Calculated properties

Q: What does r2SCAN ΔSCF on r2SCAN+rVV10 geometries give for an O atom (in C4H10GaO3; bonded to 2 O) of the adsorbed product of the step O-GaEt2* + O3 → O-GaEt(OOOEt)* (earlier: GaEt3 binds at O-H and loses Et as C2H6) on α-cristobalite SiO2(101) with 4.9 single silanols per nm² (coverage 0.61 per nm²) (remark: its lab check passed, but had no case like this; the product may have lower forms)?
A: The initial-state term of ΔE_B(O 1s) relative to the substrate line is 2.41 eV.